Task: estimate the HSE12 result for the (001) surface of TiCoAl in Cmcm, No. 63 (10.0 Å film).
Answer: work function 4.14 eV